Crystal, Case, Method, Remark, Intensity-weighted harmonic frequency ΣI_iω_i/ΣI_i [cm⁻¹], Harmonic vibrational frequency upon H-to-D isotopic substitution [cm⁻¹]
alpha-cristobalite SiO2 (101) surface carrying 4.9 × 10¹⁴ single silanols/cm², "band of the Hf-O stretch of OH bonded to Hf (mixed with the bend of OH bonded to Hf; the 3rd highest in wavenumber of 3 such; 2 modes per cell) at the reacting site before the step Hf-O-H* + SiH(NMe2)3 → Hf-O-SiH(NMe2)2* + HNMe2 (earlier: HfCl4 binds at O-H and loses Cl as HCl, then H2O replaces the grafted group's Cl with OH, releasing HCl (three times)), 1.6 nm² cell", r²SCAN+rVV10, such values missed their lab check in r2SCAN+rVV10, 546, 496